First-principles data

low-density amorphous InGaZnO4 (5.24 g/cm³), Zn atom (neighbours O at 1.90, 1.93 and 2.13 Å; nearest metal Ga at 2.75 Å; 1.7 Å from the defect) at an O vacancy (charge +1; the missing O was bonded to 1 In and 2 Zn; nearest metals Zn at 1.7 Å, In at 2.2 Å, Zn at 2.3 Å, Zn at 3.7 Å and In at 4.0 Å) by LAK on r²SCAN geometries (remark: a learned potential made the glass; this form is never the stable one in HSE06) -> integrated s spin density within the atom's PAW sphere 0.035 electrons, atomic p spin population (PAW sphere) 0.041 electrons, spin-up minus spin-down d occupation in the atom's PAW sphere 0.006 electrons